Simulation summary

| formula | symmetry | system | method | remark | result | expt. |
|---|---|---|---|---|---|---|
| K2BaTa3O9 | P-3m1 | W substituting for Ta (site 2 of 2), 1 in 6 | r²SCAN | - | electronic DOS in a window of about ±0.4 eV centered on the Fermi energy 0.162 states/eV per atom | - |
| Ti4Rh8NiPd3 | I4/mmm | - | BEEF-vdW | - | electronic DOS in a window of about ±0.4 eV centered on the Fermi energy 0.898 states/eV per atom | - |
| CaIrO3-type NaNiF3 | - | neutral fluorine vacancy (site 2 of 2), 30-atom simulation cell | PBEsol+SOC | not the ground state | net spin magnetic moment per cell 10.98 μ_B; largest local spin magnetic moment μ_spin 1.661 μ_B; maximum magnitude of the site-projected orbital moment 0.149 μ_B | - |
| Cu2CdSiS4 | Pmn21 | Pt substituting for Cd, 1 in 4 | r²SCAN | - | calculated largest spacing between adjacent energy levels near the Fermi level 1.159 eV; calculated HOMO-LUMO energy gap ΔEHL 0.000 eV | undoped Cu2CdSiS4 (orthorhombic, Pmn21): band gap = 2.45 eV |
| Ni4Al | Imma | - | PBEsol+SOC | - | electronic DOS in a window of about ±0.2 eV centered on the Fermi energy 1.094 states/eV per atom; largest local spin magnetic moment μ_spin 0.158 μ_B; maximum magnitude of the site-projected orbital moment 0.011 μ_B | - |
| EuPtGe3(100) slab | I4mm | 6.7 Å thick layer | PBEsol | - | surface energy 0.93 J/m2 | - |
| Zr3GaN2 | P63/mmc | - | vdW-DF3-opt2 | - | electronic DOS in a window of about ±0.4 eV centered on the Fermi energy 0.447 states/eV per atom | - |
| Ag3GaAl2 | Pmmn | (010) surface, 13.1 Å film | LDA | - | electron work function 4.34 eV | - |